Simulation summary

SSeSn (P3m1, no. 156), N_{S} defect (site 2 of 3), site fraction 1/12 / r2SCAN+D3(BJ) / net μ_spin per cell: 1 μB / largest atomic spin magnetic moment: 0.737 μB